Relaxed structures from a DFT study of Ge on In's site at the In core of the 30° Shockley partial in InP (F-43m)

They can include metastable forms and reference structures, such as a clean host or a free molecule. Learned potentials proposed many of the starting structures, and made any amorphous part.

The defect in the perfect supercell (GeIn287P288, net moment 1 μB), relaxed in r2SCAN:
576
Lattice="21.7031 -20.4618 0 21.7031 20.4618 0 0 0 16.707" pbc="T T T"
P 21.702 -17.904 0
In 24.114 -17.051 0
P 16.88 -14.496 0
P 24.116 -14.493 0
In 19.291 -13.642 0
In 26.527 -13.64 0
P 12.057 -11.085 0
P 19.292 -11.084 0
P 26.53 -11.081 0
In 14.468 -10.231 0
In 21.703 -10.23 0
In 28.941 -10.229 0
P 14.468 -7.673 0
P 21.705 -7.673 0
In 9.645 -6.821 0
In 16.88 -6.82 0
In 24.117 -6.82 0
P 9.645 -4.263 0
P 16.88 -4.263 0.001
P 24.114 -4.263 0.001
P 31.347 -4.262 -0.001
P 38.581 -4.261 0.004
In 4.822 -3.411 0
In 12.056 -3.411 0
In 19.291 -3.409 0.001
In 26.524 -3.409 0.002
P 4.822 -0.853 0
P 12.056 -0.852 0
P 19.29 -0.851 0.001
P 26.525 -0.852 0.001
P 40.992 -0.853 0
In -0.001 0 0
In 7.233 0 0
In 14.468 0 0.001
In 21.702 0.001 0.001
In 28.935 0.001 0.002
In 36.171 -0.005 -0.001
P 7.233 2.559 0
P 14.468 2.559 0.001
P 21.702 2.558 0.001
P 28.937 2.557 0.001
P 36.171 2.553 -0.001
In 9.645 3.411 0
In 16.879 3.412 0.001
In 24.114 3.41 0.001
In 31.35 3.407 0.001
In 38.582 3.408 -0.001
P 9.645 5.97 0
P 16.879 5.971 0.001
P 24.114 5.968 0.001
P 31.349 5.965 0
In 12.056 6.817 0.001
In 19.292 6.82 0.001
In 26.526 6.82 0.001
In 33.76 6.819 0
P 12.054 9.379 0.004
P 19.291 9.378 0.002
P 26.525 9.378 0.001
In 21.703 10.23 0.001
In 28.937 10.23 0.001
P 21.699 12.788 0.001
P 28.936 12.788 0.001
In 24.112 13.641 0.001
P 24.113 16.199 0
In 19.294 17.053 0.001
In 20.497 -17.051 2.088
P 20.498 -14.493 2.088
P 27.731 -14.494 2.089
In 15.674 -13.642 2.088
In 22.909 -13.64 2.088
P 15.675 -11.084 2.088
P 22.911 -11.082 2.088
P 30.141 -11.085 2.09
In 10.851 -10.232 2.089
In 18.086 -10.231 2.088
In 25.322 -10.23 2.088
P 10.851 -7.674 2.089
P 18.087 -7.673 2.089
P 25.329 -7.672 2.086
P 32.554 -7.677 2.091
In 13.262 -6.821 2.089
In 20.498 -6.82 2.089
In 27.744 -6.821 2.081
In 34.956 -6.814 2.069
P 6.027 -4.264 2.089
P 13.262 -4.263 2.088
P 20.497 -4.262 2.089
P 27.733 -4.264 2.088
P 34.969 -4.262 2.091
In 8.439 -3.411 2.089
In 15.674 -3.41 2.089
In 22.908 -3.41 2.09
In 30.141 -3.409 2.092
In 37.38 -3.406 2.094
P 1.204 -0.853 2.088
P 8.439 -0.853 2.088
P 15.673 -0.852 2.089
P 22.908 -0.852 2.09
P 30.144 -0.854 2.088
P 37.378 -0.851 2.09
In 3.616 0 2.088
In 10.85 0 2.088
In 18.084 0.002 2.09
In 25.319 0 2.09
In 32.559 -0.012 2.082
In 39.79 0.002 2.09
P 32.557 2.548 2.086
P 3.616 2.557 2.088
P 10.851 2.559 2.088
P 18.084 2.56 2.09
P 25.32 2.558 2.09
P 39.789 2.558 2.089
In 6.027 3.41 2.089
In 13.262 3.411 2.089
In 20.496 3.411 2.09
In 27.731 3.41 2.09
In 34.966 3.408 2.088
P 13.262 5.97 2.089
P 20.496 5.969 2.09
P 27.731 5.968 2.09
P 34.966 5.966 2.088
In 8.438 6.819 2.09
In 15.669 6.834 2.083
In 22.908 6.821 2.09
In 30.144 6.819 2.089
P 15.663 9.4 2.075
P 22.907 9.379 2.09
P 30.143 9.377 2.089
In 10.847 10.226 2.094
In 18.081 10.234 2.086
In 25.319 10.23 2.089
P 18.062 12.791 2.075
P 25.317 12.788 2.089
In 20.482 13.641 2.083
In 27.73 13.64 2.089
P 20.494 16.198 2.089
In 22.907 17.051 2.088
P 21.702 -17.904 4.177
In 24.114 -17.052 4.177
P 16.88 -14.493 4.177
P 24.114 -14.494 4.177
In 19.292 -13.64 4.177
In 26.525 -13.642 4.177
P 12.057 -11.085 4.177
P 19.292 -11.083 4.177
P 26.525 -11.084 4.177
In 14.469 -10.231 4.177
In 21.704 -10.23 4.176
In 28.936 -10.232 4.178
P 14.469 -7.673 4.177
P 21.707 -7.672 4.176
P 28.939 -7.674 4.177
In 9.644 -6.822 4.177
In 16.881 -6.82 4.177
In 24.119 -6.821 4.175
In 31.347 -6.82 4.182
P 9.644 -4.264 4.177
P 16.88 -4.262 4.178
P 24.115 -4.263 4.177
P 31.349 -4.264 4.178
P 38.583 -4.262 4.179
In 4.821 -3.412 4.177
In 12.056 -3.411 4.177
In 19.291 -3.409 4.178
In 26.526 -3.411 4.177
In 33.759 -3.41 4.182
P 4.821 -0.854 4.177
P 12.056 -0.852 4.177
P 19.29 -0.851 4.178
P 26.527 -0.853 4.178
P 33.761 -0.854 4.177
P 40.994 -0.852 4.178
In 0 0.001 4.177
In 7.233 -0.001 4.177
In 14.467 0.001 4.177
In 21.702 0.001 4.178
In 28.938 0 4.177
In 36.172 0.002 4.178
P 7.233 2.557 4.177
P 14.468 2.559 4.177
P 21.702 2.559 4.178
P 28.938 2.557 4.177
P 36.172 2.558 4.177
In 9.644 3.409 4.177
In 16.877 3.417 4.176
In 24.113 3.411 4.178
In 31.351 3.406 4.175
In 38.583 3.411 4.177
P 9.644 5.967 4.178
P 16.875 5.977 4.173
P 24.113 5.968 4.178
P 31.35 5.964 4.177
In 12.055 6.819 4.178
In 19.288 6.823 4.177
In 26.525 6.82 4.178
In 33.76 6.819 4.176
P 12.056 9.377 4.179
P 19.286 9.382 4.175
P 26.524 9.378 4.178
In 14.466 10.234 4.175
In 21.699 10.232 4.177
In 28.937 10.229 4.178
P 14.463 12.792 4.16
P 21.692 12.79 4.173
P 28.935 12.787 4.178
In 16.875 13.642 4.175
In 24.107 13.64 4.176
P 24.112 16.198 4.177
In 19.292 17.054 4.178
In 20.498 -17.05 6.265
P 20.497 -14.493 6.265
P 27.73 -14.495 6.266
In 15.675 -13.641 6.265
In 22.909 -13.641 6.265
P 15.675 -11.083 6.265
P 22.909 -11.083 6.265
P 30.142 -11.085 6.266
In 10.851 -10.232 6.265
In 18.087 -10.23 6.265
In 25.32 -10.231 6.266
P 10.851 -7.674 6.265
P 18.088 -7.672 6.265
P 25.322 -7.673 6.266
P 32.556 -7.675 6.267
In 13.262 -6.821 6.265
In 20.5 -6.82 6.265
In 27.732 -6.821 6.266
In 34.967 -6.822 6.266
P 6.026 -4.264 6.266
P 13.262 -4.263 6.265
P 20.498 -4.262 6.266
P 27.732 -4.264 6.266
P 34.968 -4.264 6.267
In 8.438 -3.412 6.265
In 15.674 -3.409 6.266
In 22.909 -3.41 6.266
In 30.142 -3.41 6.266
In 37.378 -3.407 6.266
P 1.205 -0.853 6.265
P 8.439 -0.854 6.266
P 15.673 -0.851 6.266
P 22.909 -0.852 6.266
P 30.144 -0.853 6.266
P 37.378 -0.851 6.266
In 3.617 -0.001 6.265
In 10.85 -0.001 6.265
In 18.084 0.004 6.266
In 25.32 0 6.266
In 32.555 -0.001 6.267
In 39.79 0.002 6.266
P 3.616 2.557 6.265
P 10.85 2.557 6.266
P 18.082 2.564 6.266
P 25.32 2.557 6.266
P 32.556 2.556 6.266
P 39.789 2.559 6.266
In 6.027 3.409 6.265
In 13.261 3.41 6.266
In 20.495 3.413 6.266
In 27.732 3.409 6.266
In 34.966 3.411 6.266
P 13.262 5.968 6.266
P 20.494 5.971 6.266
P 27.732 5.967 6.266
P 34.966 5.968 6.265
In 8.438 6.819 6.266
In 15.672 6.824 6.266
In 22.906 6.822 6.266
In 30.144 6.817 6.266
P 15.67 9.383 6.266
P 22.904 9.38 6.266
P 30.143 9.376 6.266
In 10.848 10.229 6.266
In 18.082 10.233 6.266
In 25.317 10.231 6.266
P 18.079 12.791 6.266
P 25.313 12.789 6.266
In 20.493 13.641 6.266
In 27.727 13.64 6.266
P 20.496 16.199 6.266
In 22.908 17.052 6.265
P 21.703 -17.904 8.354
In 24.114 -17.052 8.354
P 16.88 -14.493 8.354
P 24.114 -14.494 8.354
In 19.292 -13.64 8.354
In 26.525 -13.642 8.354
P 12.057 -11.085 8.354
P 19.292 -11.083 8.354
P 26.525 -11.084 8.354
In 14.469 -10.231 8.354
In 21.704 -10.23 8.354
In 28.936 -10.232 8.354
P 14.469 -7.673 8.354
P 21.706 -7.672 8.355
P 28.939 -7.674 8.355
In 9.644 -6.822 8.353
In 16.881 -6.82 8.354
In 24.119 -6.821 8.357
In 31.348 -6.82 8.352
P 9.645 -4.264 8.354
P 16.88 -4.262 8.354
P 24.115 -4.263 8.355
P 31.35 -4.264 8.355
P 38.583 -4.262 8.353
In 4.821 -3.411 8.354
In 12.056 -3.411 8.353
In 19.291 -3.409 8.354
In 26.526 -3.411 8.355
In 33.759 -3.41 8.353
P 4.821 -0.853 8.354
P 12.056 -0.852 8.354
P 19.29 -0.851 8.354
P 26.526 -0.853 8.355
P 33.762 -0.854 8.356
P 40.995 -0.852 8.354
In 0.001 0.001 8.354
In 7.233 -0.001 8.354
In 14.467 0.001 8.354
In 21.702 0.001 8.354
In 28.938 -0.001 8.355
In 36.172 0.002 8.353
P 7.233 2.557 8.354
P 14.467 2.559 8.354
P 21.702 2.559 8.354
P 28.938 2.556 8.355
P 36.172 2.558 8.354
In 9.644 3.409 8.354
In 16.877 3.417 8.355
In 24.114 3.411 8.354
In 31.351 3.405 8.357
In 38.583 3.411 8.354
P 9.644 5.967 8.354
P 16.875 5.977 8.358
P 24.113 5.969 8.354
P 31.35 5.964 8.355
In 12.055 6.819 8.354
In 19.288 6.823 8.355
In 26.525 6.82 8.354
In 33.76 6.819 8.354
P 12.056 9.377 8.353
P 19.286 9.382 8.356
P 26.524 9.378 8.353
In 14.466 10.234 8.356
In 21.699 10.232 8.355
In 28.937 10.229 8.353
P 14.464 12.792 8.371
P 21.692 12.79 8.358
P 28.935 12.787 8.353
In 16.876 13.642 8.357
In 24.107 13.64 8.355
P 24.112 16.198 8.354
In 19.292 17.054 8.354
In 20.497 -17.051 10.442
P 20.497 -14.493 10.442
P 27.731 -14.494 10.443
In 15.674 -13.642 10.443
In 22.909 -13.64 10.442
P 15.675 -11.084 10.442
P 22.91 -11.083 10.443
P 30.141 -11.085 10.442
In 10.851 -10.232 10.442
In 18.086 -10.231 10.442
In 25.322 -10.23 10.444
P 10.85 -7.674 10.442
P 18.087 -7.673 10.442
P 25.329 -7.672 10.446
P 32.555 -7.677 10.442
In 13.262 -6.821 10.442
In 20.498 -6.82 10.442
P 6.027 -4.264 10.442
P 13.262 -4.263 10.442
P 20.497 -4.262 10.442
P 27.733 -4.264 10.445
P 34.969 -4.262 10.443
In 8.439 -3.411 10.442
In 15.674 -3.41 10.442
In 22.908 -3.41 10.443
In 30.142 -3.41 10.441
In 37.38 -3.406 10.438
P 1.204 -0.853 10.443
P 8.439 -0.853 10.442
P 15.673 -0.852 10.442
P 22.908 -0.852 10.442
P 30.144 -0.854 10.445
P 37.378 -0.851 10.442
In 3.616 0 10.442
In 10.85 0 10.442
In 18.084 0.002 10.442
In 25.319 0 10.442
In 39.79 0.002 10.442
P 32.557 2.548 10.446
P 3.616 2.558 10.442
P 10.851 2.558 10.443
P 18.084 2.56 10.442
P 25.32 2.558 10.442
P 39.789 2.558 10.442
In 6.027 3.41 10.442
In 13.262 3.411 10.443
In 20.496 3.411 10.442
In 27.731 3.41 10.442
In 34.966 3.408 10.444
P 13.262 5.97 10.443
P 20.496 5.969 10.442
P 27.731 5.968 10.442
P 34.966 5.966 10.443
In 8.439 6.819 10.442
In 15.669 6.834 10.448
In 22.908 6.821 10.442
In 30.143 6.819 10.442
P 22.907 9.379 10.442
P 30.143 9.377 10.442
In 10.848 10.227 10.439
In 18.081 10.234 10.445
In 25.319 10.23 10.442
P 25.317 12.788 10.442
In 20.482 13.641 10.448
In 27.73 13.64 10.442
P 20.494 16.198 10.443
In 22.907 17.051 10.442
In 27.744 -6.822 10.451
In 34.957 -6.815 10.464
In 32.559 -0.012 10.451
P 15.664 9.399 10.456
P 18.062 12.791 10.457
P 21.702 -17.904 12.531
In 24.114 -17.051 12.531
P 16.88 -14.496 12.531
P 24.115 -14.493 12.531
In 19.291 -13.642 12.531
In 26.527 -13.64 12.531
P 12.057 -11.085 12.53
P 19.292 -11.084 12.531
P 26.53 -11.081 12.532
In 14.468 -10.231 12.53
In 21.703 -10.23 12.531
In 28.941 -10.229 12.532
P 14.468 -7.673 12.53
P 21.705 -7.673 12.531
P 28.962 -7.671 12.542
In 9.644 -6.821 12.53
In 16.88 -6.82 12.53
In 24.117 -6.82 12.531
In 31.377 -6.814 12.537
P 9.645 -4.263 12.53
P 16.879 -4.262 12.531
P 24.114 -4.263 12.531
P 31.347 -4.262 12.535
P 38.581 -4.261 12.528
In 4.822 -3.411 12.53
In 12.056 -3.411 12.53
In 19.291 -3.409 12.531
In 26.524 -3.409 12.531
In 33.763 -3.439 12.537
P 4.822 -0.853 12.531
P 12.056 -0.852 12.53
P 19.29 -0.851 12.531
P 26.525 -0.852 12.531
P 33.767 -0.877 12.543
P 40.992 -0.853 12.531
In -0.001 0.001 12.531
In 7.233 0 12.531
In 14.468 0 12.531
In 21.702 0.001 12.531
In 28.935 0.001 12.531
In 36.171 -0.005 12.532
P 7.234 2.558 12.531
P 14.468 2.559 12.531
P 21.702 2.559 12.531
P 28.937 2.557 12.531
P 36.171 2.553 12.532
In 9.645 3.411 12.531
In 16.879 3.412 12.531
In 24.113 3.41 12.531
In 31.35 3.407 12.531
In 38.582 3.408 12.531
P 9.645 5.97 12.531
P 16.879 5.971 12.53
P 24.114 5.968 12.531
P 31.349 5.965 12.531
In 12.056 6.817 12.531
In 19.291 6.82 12.531
In 26.526 6.82 12.531
In 33.76 6.819 12.531
P 12.055 9.379 12.528
P 19.291 9.378 12.53
P 26.525 9.378 12.53
In 21.704 10.23 12.531
In 28.937 10.23 12.53
P 21.699 12.788 12.531
P 28.936 12.788 12.53
In 24.112 13.641 12.53
P 24.113 16.198 12.53
In 19.294 17.053 12.531
In 14.456 10.245 12.551
P 14.409 12.83 12.631
In 16.862 13.648 12.552
In 20.493 -17.055 14.619
P 20.496 -14.496 14.619
P 27.738 -14.487 14.619
In 15.674 -13.642 14.619
In 22.908 -13.642 14.619
P 15.674 -11.084 14.619
P 22.91 -11.084 14.619
P 30.161 -11.064 14.62
In 10.851 -10.232 14.619
In 18.086 -10.231 14.619
In 25.321 -10.23 14.619
P 10.851 -7.674 14.619
P 18.086 -7.673 14.619
P 25.326 -7.672 14.619
P 32.674 -7.632 14.621
In 13.262 -6.821 14.619
In 20.498 -6.82 14.619
In 27.737 -6.82 14.62
Ge 34.966 -6.82 14.618
P 34.966 -4.388 14.621
P 6.027 -4.264 14.619
P 13.262 -4.263 14.619
P 20.496 -4.262 14.619
P 27.73 -4.263 14.62
In 8.439 -3.411 14.619
In 15.674 -3.41 14.619
In 22.908 -3.41 14.62
In 30.137 -3.407 14.62
In 37.371 -3.438 14.62
P 1.205 -0.852 14.619
P 8.439 -0.853 14.619
P 15.673 -0.852 14.619
P 22.907 -0.852 14.62
P 30.142 -0.851 14.62
P 37.364 -0.876 14.619
In 3.617 0.002 14.619
In 10.851 0 14.619
In 18.085 0.001 14.619
In 25.318 0.001 14.62
In 32.556 -0.005 14.62
In 39.779 -0.011 14.619
P 39.784 2.549 14.619
P 3.618 2.56 14.619
P 10.85 2.558 14.619
P 18.084 2.56 14.62
P 25.319 2.558 14.62
P 32.556 2.552 14.62
In 6.03 3.415 14.619
In 13.262 3.409 14.619
In 20.496 3.41 14.62
In 27.731 3.41 14.62
In 34.966 3.408 14.619
P 13.262 5.969 14.62
P 20.497 5.968 14.619
P 27.731 5.968 14.619
P 34.966 5.966 14.619
In 8.447 6.833 14.619
In 15.674 6.818 14.619
In 22.909 6.82 14.62
In 30.143 6.819 14.619
P 15.676 9.38 14.619
P 22.908 9.378 14.619
P 30.142 9.377 14.619
In 10.875 10.245 14.62
In 18.09 10.227 14.619
In 25.32 10.231 14.619
P 18.085 12.786 14.62
P 25.318 12.788 14.619
In 20.499 13.642 14.619
In 27.73 13.64 14.619
P 20.496 16.199 14.619
In 22.909 17.052 14.619
P 14.406 12.831 16.606
P 28.962 -7.671 16.697
In 31.376 -6.814 16.705
In 33.763 -3.438 16.705
P 33.766 -0.877 16.698
In 14.455 10.246 16.687
In 16.86 13.648 16.687
